{"formula": "(1 1 0) tetragonal Na2AgCl3 surface", "sg": "I4/mmm", "case": "11.1-Å-thick slab", "xc": "LAK", "electron affinity [eV]": 2.62}